With DFT (r2SCAN), we obtain for a (100)-oriented Y₂InSn₂ surface (space group No. 127) (15.4-Å-thick slab) a WF of 3.40 eV.